DFT results

Q: What does transition-state theory on RPBE with PBEsol's prefactor give for a single Rh adatom at an Cu-substituted B-type step of Rh(111), with every second edge atom replaced by Cu (remark: the same calculation in r2SCAN+rVV10 missed its lab check on barriers; the adatom is metastable, as it's lower once it enters or rearranges the surface; the added element's arrangement is assumed; the prefactor is assumed, and may be tenfold off; only a scale, as the barrier is under 3 kT)?
A: The exchange rate per path for step descent at 400 °C is 1.5e+11 s⁻¹.

Task: estimate the transition-state theory on RPBE with PBEsol's prefactor result for a single Cu adatom at an Ru-substituted B-type step of Cu(111), with every second edge atom replaced by Ru (remark: the same calculation in r2SCAN+rVV10 missed its lab check on barriers; the added element's arrangement is assumed; the prefactor is assumed, and may be tenfold off).
Answer: exchange rate per path for step descent at 25 °C 4.5e+10 s⁻¹

Q: What does transition-state theory on RPBE with r²SCAN+rVV10's prefactor give for Rh adatom at a close-packed Mo(110) step (remark: the same calculation in r2SCAN+rVV10 missed its lab check on barriers; the prefactor is assumed, and may be tenfold off)?
A: The exchange rate per path for step descent at 25 °C is 3.5e-05 s⁻¹, the exchange rate per path for step descent at 100 °C is 0.079 s⁻¹, the exchange rate per path for step descent at 250 °C is 530 s⁻¹ and the exchange rate per path for step descent at 400 °C is 71000 s⁻¹.

Q: What does transition-state theory on PBEsol with r²SCAN+rVV10's prefactor give for a lone iridium adatom at an A step on Ir(111) whose edge has indium in every second site (remark: the same calculation in r2SCAN+rVV10 missed its lab check on barriers; the adatom is metastable, as it's lower once it enters or rearranges the surface; the added element's arrangement is assumed; the prefactor is assumed, and may be tenfold off)?
A: The exchange rate per path for step descent at 25 °C is 5.1e+09 s⁻¹, the exchange rate per path for step descent at 100 °C is 1.8e+10 s⁻¹ and the exchange rate per path for step descent at 250 °C is 7.3e+10 s⁻¹.